Simulation summary

With rev-vdW-DF2, we obtain for adsorbed CHCCHCCCH on Ru(10-11) (remark: this method missed its lab check) an E_form using CH₄ gas and H₂ gas as references of 5.19 eV. With rev-vdW-DF2, we obtain for CN adsorbed on Mo(321) (remark: this method missed its lab check) a formation energy E_f with respect to gaseous CH₄, NH₃ and H₂ of 0.36 eV. With rev-vdW-DF2, we obtain for atomic oxygen adsorbed on rhodium (111) with oxygen preadsorbed at 5.1 atoms/nm² (1.57 nm² surface supercell) (remark: this method missed its lab check on clean surfaces) an E_form using H₂O gas and H₂ gas as references of 0.74 eV.